HSE06 run on TaW3Se7Te (P3m1), neutral Se vacancy (site 6 of 7), 48-atom cell, from the pure elements (remark: doubtful: it includes the strain energy of another functional's geometry) finished: defect formation energy = 3.50 eV
EV93 run on KNaHg2Br6 (R-3), (11-20) surface, 7.1 Å film finished: ionization potential = 6.43 eV
WC run on HfCoSi (P4/nmm), Cu substituting for Co, 1 in 8 finished: density of states within about 0.4 eV of the Fermi level = 0.665 states/eV per atom
r2SCAN run on TaIr intermetallic (Pmma), iridium-site bismuth (site 2 of 2), 1 of 12 replaced finished: substitution energy = 3.42 eV
optB88-vdW run on Ba5Sr4Ca4 (P-1), La substituting for Sr, 1 in 8 (remark: doubtful: it includes the strain energy of another functional's geometry) finished: substitution energy = 0.45 eV
HSEsol run on YZr₂Zn (P4mm, No. 99), V_Zn[0], 32-site supercell finished: density of states within about 0.4 eV of the Fermi level = 0.826 states/eV per atom
r2SCAN run on ZrOsAs(10-10) (P-62m, No. 189), film 11.3 angstroms in thickness finished: mean distance to the nearest neighbour = 2.569 Å, distance between the film's outermost nuclei = 9.985 Å, shortest distance between two atoms = 2.456 Å
BEEF-vdW run on NiSnBi(11-20) (R-3m, No. 166), film 8.5 angstroms in thickness finished: work function = 4.49 eV
r2SCAN run on Hf3TiO8 (P-43m), N substituting for O (3-fold site), 1 in 16 finished: substitution energy = 5.41 eV
PBEsol run on Al₂B₂P₃Sb(11-20) (R3m, No. 160), film 5.5 angstroms in thickness finished: computed band gap = 0.00 eV
r2SCAN+D3(BJ) run on Zn₂Al₇(10-10) (P-31m, No. 162), film 16.9 angstroms in thickness (remark: doubtful) finished: density of states within about 0.2 eV of the Fermi level = 0.362 states/eV per atom
r2SCAN run on LaYGa2 (P4/mmm), (110) surface, 20.5 Å film finished: work function = 3.22 eV
r2SCAN+SOC run on Zr₄GaSi(101) (P4/mcc, No. 124), film 8.3 angstroms in thickness (remark: doubtful: it includes the strain energy of another functional's geometry) finished: surface energy = 1.94 J/m²
HSE06+D3(BJ) run on AgGeSeS₂ (C2/m, No. 12), 2D sheet, 1 layer thick (remark: doubtful: it includes the strain energy of another functional's geometry) finished: energy of formation = -0.14 eV per atom
HSE06 run on gunningite (H₂ZnSO₅), V_H[0], 36-site supercell finished: computed widest gap near the Fermi level = 4.215 eV, computed gap between filled and empty levels = 2.063 eV, net spin moment of the cell = 1 μB, largest spin moment on one atom = 0.403 μB
PBEsol run on V₂Pt₃Pd(100) (Cmmm, No. 65), film 7.7 angstroms in thickness finished: density of states within about 0.2 eV of the Fermi level = 1.174 states/eV per atom
r2SCAN+D3(BJ)-ATM run on A15 Ta₃Pt, V_Ta[0], Ta-rich environment, 32 atoms per supercell (remark: doubtful: it includes the strain energy of another functional's geometry) finished: defect formation energy = 2.44 eV
r2SCAN run on LaPt4Al3 (R-3m), Zn substituting for Al (8-fold site), 1 in 21 finished: density of states within about 0.4 eV of the Fermi level = 0.280 states/eV per atom
PBEsol0 run on ScIn₅CN₅ (P1, No. 1), dopants close together finished: computed widest gap near the Fermi level = 1.716 eV, computed gap between filled and empty levels = 1.716 eV
r2SCAN run on ScGa₃Al₂N₆ (P-4m2, No. 115), V_N[0] (site 2 of 3), 48-atom cell, μi = μi(pure element) finished: defect formation energy = 5.00 eV
PBEsol run on ordered BiSbS₁.₅Te₁.₅, Cd_Bi in a sheet, sublattice concentration 1/4 finished: work function = 5.32 eV
HSE03 run on Pd6Cu2Ge (P-62m), (10-10) surface, 18.8 Å film finished: density of states within about 0.2 eV of the Fermi level = 0.304 states/eV per atom
OFR2 run on SnGe₂C₃Si₂ (P1, No. 1) finished: energy of mixing from SnGe5Si2 and SnC5Si2 in the I-4 structure = 54.69 meV/atom
HSE06+D3(BJ) run on VCl3 (C2/m), sheet, 1 layer (remark: doubtful: it includes the strain energy of another functional's geometry) finished: energy of formation = -1.62 eV per atom